DFT results

DFT-r2SCAN gives an O atom (bonded to 3 Ga; 3.71 Å from the defect) at interstitial H (charge -1; as a hydroxyl; nearest metals Ga at 2.4 Å, Zn at 2.5 Å, Zn at 2.5 Å, In at 2.6 Å and Ga at 2.8 Å) in a-InGaZnO (In:Ga:Zn = 1:2:1) (remark: not checked against measurements; a learned potential made the glass; metals trap two of the electrons, and in HSE06 such forms are almost never as stable as charge +1; without the cell's charged background, about 0.2 eV higher per unit of positive charge; with the core hole its sign may differ) an O 1s BE shift (initial state only) vs. mean O BE of the defect-free film of 0.18 eV and an O 1s binding energy shift in the initial-state approximation, relative to the same atom without the defect of 0.06 eV.

DFT-r2SCAN gives lutetium tritelluride (space group Cmcm) (r2SCAN structure, axes a < c < b) (remark: without dispersion, so weakly bound layers or chains may lie too far apart) a product of bulk resistivity and electron mean free path for current along a, with constant mean free path of 13.9 ×10⁻¹⁶ Ω m², a (ρ₀λ)_b, constant mean free path of 3340 ×10⁻¹⁶ Ω m², a c-axis ρ₀λ figure of merit in the constant-mean-free-path approximation of 13.8 ×10⁻¹⁶ Ω m² and a resistivity scaling figure of merit ρλ (constant-λ approximation, from orientation-averaged σ) of 20.7 ×10⁻¹⁶ Ω m².

optB88-vdW//r2SCAN+rVV10 predicts that the reaction [C6H5N]H* + Hf(NMe2)4 → [C6H5N]Hf(NMe2)3* + HNMe2 (Hf(NMe2)4 = tetrakis(dimethylamido)hafnium) at a full inhibitor layer of aniline (bound by aniline + OH* → C6H6N* + H2O; 3.9 per nm²) on amorphous Ta2O5 with 4.7 OH per nm² (1.27 nm² cell) (remark: not checked against measurements; from a constrained structure, not a true saddle; one patch of a glass that a learned potential made; the slab has a lower form) has an ETS − E(separated reactants) of 0.41 eV and an activation energy Ea referenced to the adsorbed state of 1.42 eV.

ωB97X-D3(BJ) predicts that the gas-phase reaction Zr(N(CH3)2)4 + cyclo[NHSiH2NHSiH2] → Zr(cyclo[NSiH2NHSiH2])(N(CH3)2)3 + HN(CH3)2 (second reactant: a molecular model of a silazane ring of two Si; surface modeled: silicon nitride) (remark: a structure keeps a stray imaginary mode) has a R_H–N (reacting bond in reactant 2) of 1.00 Å and a Mayer bond index for the H-N bond that reacts in the second reactant of 0.96.

transition-state theory on rev-vdW-DF2//r2SCAN+rVV10 (no better than guessing on published processes) predicts that the initial uptake of (2,4-dimethylpentadienyl)(ethylcyclopentadienyl)ruthenium after the inhibitor aniline (100 Pa; a layer with a one-molecule gap in each cell wherever it stays) on uncovered TiN(100) compared with amorphous SiO₂ having an OH density of 4.1 nm⁻² (precursor at 10 Pa) (remark: this method missed its lab check on sticking probabilities; first steps on ideal surfaces, not a film's selectivity; one patch of a glass that a learned potential made; the slab has a lower form; this approach missed its lab check on selectivity; uptake on SiO2 is rough; uptake on TiN(100) is rough) has a log10 of the uptake rate on TiN(100) over that on SiO₂ at 250 °C of -34.0 and a log10 of the uptake rate on TiN(100) over that on SiO₂ at 350 °C of -29.6.

RPBE//rev-vdW-DF2 predicts that transfer of CH₂CHCH from adsorbed Ni(CH₂CHCH) to the Ni/Si-terminated NiSi(111) surface, leaving Ni* (remark: this method puts whole depositions too far uphill) has an energy change of the surface reaction, each species adsorbed on its own of -0.12 eV.

r2SCAN+rVV10 predicts that 4-layer WS₂ with AbA CaC BcB CbC stacking (sites lettered from the bottom, anions in capitals) (remark: not checked against measurements) has a VBM at Γ relative to the vacuum level above of -5.309 eV, a proportion of the valence-band-edge state localised in layer 1 from the bottom of 18 %, a proportion of the valence-band-edge state localised in layer 2 from the bottom of 47 %, a proportion of the valence-band-edge state localised in layer 3 from the bottom of 29 %, a proportion of the valence-band-edge state localised in layer 4 from the bottom of 6 % and an E_CBM at wave vector 0.53 × ΓK w.r.t. the vacuum above the top surface of -4.029 eV.

a collision-limit estimate on CCSD(T)//PBE0-D3(BJ) predicts that the gas-phase reaction Li(iPrCp) → Li + iPrCp (remark: not checked against measurements) has a common logarithm of an upper bound on the high-pressure-limit rate constant in s⁻¹ at 200 °C of -21.1, a common logarithm of an upper bound on the high-pressure-limit rate constant in s⁻¹ at 300 °C of -14.4 and a common logarithm of an upper bound on the high-pressure-limit rate constant in s⁻¹ at 400 °C of -9.7.